Computed values

According to RPBE//rev-vdW-DF2, *HCOOH → *COOH + *H on Mo(110) predosed with oxygen to 10.7 atoms nm⁻² (lateral cell area: 1.12 nm²) (remark: not checked against measurements; the layer rearranges into a lower form than its reference; the layer has a lower arrangement that the search missed) has a reaction energy at infinite separation of the adsorbed species of -0.60 eV.

At the rev-vdW-DF2 level, splitting of chemisorbed Ru(CO) into a ruthenium adatom and adsorbed CO on Ru(10-11) (remark: this method puts whole depositions too far uphill) shows a reaction energy at infinite separation of the adsorbed species of -0.08 eV.